Computed values

At the HSE06 level, Sn4AuSb (001) [C2/c] (11.8-Å-thick slab) shows a N(E) within ~0.2 eV of E_F of 0.397 states/eV per atom.
At the GAM level, HfCoGe2 [P4/nmm] shows a N(E) within ~0.2 eV of E_F of 0.564 states/eV per atom.
According to r2SCAN, a (110) thin film of RhTa8 (thickness ≈ 14 Å, Mo substituted for the outermost Ta) has a N(E) within ~0.2 eV of E_F of 1.011 states/eV per atom.
At the BEEF-vdW level, a (110) film of Au2AgZn (about 10 Å thick) (remark: doubtful) shows a N(E) within ~0.2 eV of E_F of 0.221 states/eV per atom.
At the BEEF-vdW level, Co4RhTi5 [P4/mmm] shows a N(E) within ~0.2 eV of E_F of 1.039 states/eV per atom, a spin polarisation near the Fermi level of 16.31 % and a maximum local spin moment of 0.837 Bohr magnetons.
At the r2SCAN level, Cu7Ag (100) [I4/mmm] (7.3-Å-thick slab) shows a N(E) within ~0.2 eV of E_F of 0.314 states/eV per atom.
According to HSE06, Co3Si (001) [Cmcm] (7.3-Å-thick slab) (remark: doubtful: the cells may be in different spin or electronic states, so their differences needn't come from the stated change) has a N(E) within ~0.2 eV of E_F of 0.148 states/eV per atom, a spin polarisation near the Fermi level of 68.06 % and a maximum local spin moment of 2.080 Bohr magnetons.
At the r2SCAN level, the (11-20) surface of RuPt [P-6m2] (8.2 Å film) shows a N(E) within ~0.2 eV of E_F of 1.359 states/eV per atom.
At the r2SCAN level, Sn6AuNi3 (11-20) [R-3m] (6.4-Å-thick slab) shows a N(E) within ~0.2 eV of E_F of 0.568 states/eV per atom.
At the LDA level, NiRh (100) [I41/amd] (9.0-Å-thick slab) shows a N(E) within ~0.2 eV of E_F of 1.899 states/eV per atom.
According to LDA, the (110) surface of TiSe (titanium monoselenide) [Pnma] (9.0-Å-thick slab) has a N(E) within ~0.2 eV of E_F of 1.010 states/eV per atom.
At the HSE06 level, InIr2W (110) [P4/mmm] (8.1-Å-thick slab) (remark: doubtful) shows a N(E) within ~0.2 eV of E_F of 0.526 states/eV per atom.
At the TM level, a (001) thin film of Au2Ba3Ge4 (slab thickness of about 9 Å, indexed in the ordered cell, Ba atoms nearest the surface replaced with Ca) shows a N(E) within ~0.2 eV of E_F of 0.680 states/eV per atom.
According to PBEsol, a (110) thin film of Ir8Ru (parent-cubic {100} orientation, thickness of about 12 Å, with replacement of the outermost iridium by nickel) has a N(E) within ~0.2 eV of E_F of 1.256 states/eV per atom.
According to r2SCAN+SOC, Nb3Ti3Ge2Si [P-62m] has a N(E) within ~0.2 eV of E_F of 0.710 states/eV per atom.
According to PBEsol, Y3Cu2 [Cmmm] has a N(E) within ~0.2 eV of E_F of 1.021 states/eV per atom, a polycrystalline shear modulus in the Voigt-Reuss-Hill approximation of 21.32 GPa, a Young's modulus (Voigt–Reuss–Hill average) of 57.35 GPa, a Poisson's ratio (Voigt–Reuss–Hill average) of 0.345, a polycrystalline longitudinal elastic wave velocity v_l of 3.973 km/s and a speed of sound (shear waves, polycrystal) of 1.934 km/s.
At the HSE06 level, CuV3 [Cmmm] shows a N(E) within ~0.2 eV of E_F of 0.654 states/eV per atom and an average band velocity magnitude at E_F of 4.532 10⁵ m/s.
At the optB88-vdW level, GaCu4Te5 (11-20) [R3m] (4.2-Å-thick slab) (remark: doubtful) shows a N(E) within ~0.2 eV of E_F of 0.588 states/eV per atom.
According to r2SCAN, Mo7W5 (100) [C2/m] (20.0-Å-thick slab) has a N(E) within ~0.2 eV of E_F of 0.588 states/eV per atom.
According to PBEsol, Zn3PdRh2 [P4/mmm] has a N(E) within ~0.2 eV of E_F of 0.419 states/eV per atom, a polycrystalline shear modulus in the Voigt-Reuss-Hill approximation of 77.61 GPa, a Young's modulus (Voigt–Reuss–Hill average) of 204.8 GPa, a c11 of 250.2 GPa, a c12 of 160.0 GPa and a c13 of 156.1 GPa.
According to r2SCAN+SOC, ZnPtRhTi (100) [I-4m2] (8.0-Å-thick slab) has a N(E) within ~0.2 eV of E_F of 0.697 states/eV per atom.
According to r2SCAN+SOC, AuPd2Pt (11-20) [R-3m] (11.1-Å-thick slab) has a N(E) within ~0.2 eV of E_F of 1.306 states/eV per atom.
At the r2SCAN+SOC level, the (010) surface of Sc5Bi [Cmmm] (7.0 Å film) shows a N(E) within ~0.2 eV of E_F of 2.447 states/eV per atom.
At the r2SCAN+SOC level, Bi2Pd5Sr (001) [Immm] (5.7-Å-thick slab) shows a N(E) within ~0.2 eV of E_F of 0.632 states/eV per atom.